Computed values

Calculations on ordered CaTe0.75Se0.25 (space group Pm-3m, cubic) with PBEsol yield a shear modulus (Hill average) of 26.98 GPa, a Young's modulus (Hill average) of 66.83 GPa, an elastic constant C11 of 98.37 GPa, an elastic constant C12 of 14.75 GPa and an elastic constant C44 of 19.97 GPa.

Calculations on Ag2 Au1 In2 (space group Aea2, orthorhombic) with r2SCAN (remark: doubtful: it includes the strain energy of another functional's geometry) yield a formation energy of 0.01 eV per atom.

Calculations on Cd1 Cu2 O4 Sn1 (space group P-3m1, trigonal) (-2% uniaxial strain along [1-100]) with SevenNet-l3i5 (machine-learned potential) yield an energy relative to the unstrained cell of 1.506 meV/atom and a uniaxial stress, positive in tension of -1.570 GPa.

Calculations on C2 Mo1 Si1 (space group P63mc, hexagonal) (+2% biaxial strain in the (0001) plane) with r2SCAN+D3(BJ) yield a calculated band gap of 0.00 eV.

With LDA, we obtain for WSiC2 (space group P3m1) (at 8 GPa) a density of states within about 0.4 eV of the Fermi level of 0.325 states/eV per atom.

With HSE06@PBE, we obtain for a sheet of Sb2SSeTe a calculated band gap of 1.39 eV.

Calculations on ordered Zr0.2Hf0.8N (space group Immm, orthorhombic) with r2SCAN yield a density of 12.53 g/cm³, a mean distance to the nearest neighbour of 2.246 Å, a lattice constant a of 3.197 Å, a lattice constant b of 4.526 Å, a lattice constant c of 16.03 Å and a mean distance from the Hf site to its 6 nearest neighbours of 2.257 Å.

With PET-OMAD-S (machine-learned potential), we obtain for ordered Cd0.125Zn0.875Te (space group R3m, rhombohedral) a lowest optical phonon at the zone centre (negative if imaginary) of 19.55 cm⁻¹.

With r2SCAN, we obtain for Cs2 Mn1 Te2 (space group Ibam, orthorhombic) (-4.5% uniaxial strain along [010]) a longest distance from Mn to its first shell of neighbours of 2.777 Å and a mean transverse strain of 1.136 %.

Calculations on Fe2CoNi (space group P4/mmm) with MACE-MPA-0 (machine-learned potential) yield a shear modulus (Hill average) of 50.16 GPa, a Young's modulus (Hill average) of 135.4 GPa, an elastic constant C11 of 256.8 GPa, an elastic constant C12 of 50.72 GPa, an elastic constant C13 of 136.5 GPa and an elastic constant C33 of 199.2 GPa.

With rVV10, we obtain for C4 Mo3 Ta1 (space group Pm-3m, cubic) a volume of 10.8 Å³ per atom.

Calculations on Au1 Sc1 Se2 (space group P3m1, trigonal) (-1.2% biaxial strain in the (11-20) plane) with PBEsol yield an energy relative to the unstrained cell of 0.821 meV/atom and a mean in-plane stress, positive in tension of -0.418 GPa.

With SevenNet-l3i5 (machine-learned potential), we obtain for N4 Nb2 Ta1 Zr1 (space group P3m1, trigonal) a formation energy of -1.25 eV per atom.

Calculations on 1T-tantalum diselenide with PBE+D3(BJ) yield a lowest optical phonon at the zone centre (negative if imaginary) of 156.2 cm⁻¹.

Calculations on Ba2 O6 Ru1 Ta1 (space group P4/mmm, tetragonal) with r2SCAN yield a formation energy of -2.71 eV per atom.

Calculations on Pb1 S5 Zn4 (space group I-4m2, tetragonal) with PET-MAD-S 1.6 (machine-learned potential) (remark: without LO-TO splitting) yield a highest zone-center phonon frequency of 321 cm⁻¹.

With LDA, we obtain for N2 Se2 V1 W1 (space group P4/mmm, tetragonal) a largest spin moment on one atom of 0.117 μB.

With r2SCAN, we obtain for Rh2O3 (space group R-3c) (+1.6% biaxial strain in the (0001) plane) a hole mass (harmonic mean over directions) of 2.212 m_e, an energy relative to the unstrained cell of 5.727 meV/atom and a mean in-plane stress, positive in tension of 5.401 GPa.

With MEAM (force field), we obtain for L10 CoNi a volume of 11.0 Å³ per atom.

Calculations on Co1 Ni1 O2 (space group R-3m, rhombohedral) (-2.4% biaxial strain in the (11-20) plane) with SevenNet-l3i5 (machine-learned potential) (remark: doubtful: it relaxed to a cell whose proportions differ from the given one's by over 8%) yield a volume of 9.5 Å³ per atom.

Calculations on ZrWN (space group Cm) with r2SCAN yield a formation energy of -0.85 eV per atom.

Calculations on Nb4PtZn (space group C2/m) with LDA yield a calculated band gap of 0.00 eV.

Calculations on Be1 S4 Zn3 (space group P3m1, trigonal) (+2% biaxial strain in the (11-20) plane, other dimensions held) with PET-OMat-S (machine-learned potential) yield an energy relative to the unstrained cell of 8.068 meV/atom and a mean in-plane stress, positive in tension of 3.274 GPa.

Calculations on Cd2 Cu1 Ga1 Se4 (space group Cm, monoclinic) with MACE-MPA-0 (machine-learned potential) (remark: without LO-TO splitting) yield a highest zone-center phonon frequency of 212 cm⁻¹.

Calculations on O3 W1 Zn1 (space group C2/m, monoclinic) with r2SCAN (remark: without LO-TO splitting) yield a highest zone-center phonon frequency of 773 cm⁻¹.

Calculations on C4 Hf1 W1 Zr2 (space group Cm, monoclinic) with PBEsol yield a lattice constant a of 10.70 Å, a lattice constant b of 3.218 Å, a lattice constant c of 5.573 Å, a density of 10.42 g/cm³, a mean distance to the nearest neighbour of 2.238 Å and a β of the conventional cell of 100.1 °.

Calculations on ordered InP0.5As0.5 (space group R3m, rhombohedral) (+2.4% biaxial strain in the (11-20) plane) with PBE yield a lattice constant a of 4.356 Å, a lattice constant c of 21.55 Å, a density of 4.812 g/cm³, a mean distance to the nearest neighbour of 2.636 Å, a shortest distance from In to its first shell of neighbours of 2.625 Å and a longest distance from In to its first shell of neighbours of 2.722 Å.

With PBE, we obtain for Co6 Nb7 (space group R-3m, rhombohedral) (-0.5% uniaxial strain along [0001]) a density of states within about 0.4 eV of the Fermi level of 1.046 states/eV per atom.

With GLLB-SC, we obtain for a two-dimensional structure of As1 In2 Sb1 Se3 Te3 a calculated smallest direct gap of 1.193 eV.

With r2SCAN+D3(BJ), we obtain for hydrogen (space group Cmmm, orthorhombic) (+1.5% shear strain between [010] and [100]) a mean distance to the nearest neighbour of 0.741 Å, a shortest distance from H to its first shell of neighbours of 0.741 Å and a longest distance from H to its first shell of neighbours of 0.741 Å.

Calculations on 8H-zinc sulfide (space group P63mc, hexagonal) (-0.5% biaxial strain in the (10-10) plane) with RPBE+D3 yield a mean electron effective mass of 0.18 electron masses. In experiments on unstrained ZnS (phase not stated), the electron mass is 0.28 m_e (at Γ).

Calculations on lithium barium hydride (space group Pm-3m, cubic) with PBE+D3 yield a bulk modulus of 39 GPa.